First-principles data

## V_O–2H complex near the SiO2/GaN(1-100) interface, 0.7 Å into the amorphous SiO2 from interface 1
hybrid DFT (HSE06) results
remark: one site in one model; a metastable level; the passivant doesn't stay bonded at the defect; this method missed its lab check
(+4/+3) charge transition level above the VBM of GaN: 1.37 eV

## gallium vacancy in the vicinity of the interface between a pseudomorphic Al0.5Ga0.5N layer and GaN(0001), 3.5 Å into the Al0.5Ga0.5N from interface 2, the N face, (000-1), of GaN against Al0.5Ga0.5N, at a site bonded to 4 N
hybrid DFT (HSE06) results
remark: one site in one model; the defect moves or rebonds away from this site; this method missed its lab check
(+3/0) charge transition level above the VBM of GaN: 0.53 eV
(+3/0) charge transition level below the CBM of GaN: 2.68 eV
(+3/0) charge transition level above the VBM of Al0.5Ga0.5N: 0.94 eV
(+3/0) charge transition level below the CBM of Al0.5Ga0.5N: 3.20 eV

## V_N–2H complex near the Al2O3/GaN(0001) interface, 1.5 Å into the GaN from interface 1, the Ga face, (0001), of GaN against Al2O3
DFT (r2SCAN) results
remark: one site in one model; the same calculation in HSE06 missed its lab check
(+1/-1) charge transition level above the VBM of GaN: 2.28 eV